Within r2SCAN, of the electrons alone, at long wavelengths, beta-TaON (P21/c) is found to have an index of refraction of 2.811 and a n_max − n_min of 0.281.
Within r2SCAN, ordered GeI₀.₅Cl₁.₅ (Pm) is found to have a magnetic moment of 0.00 μB/atom.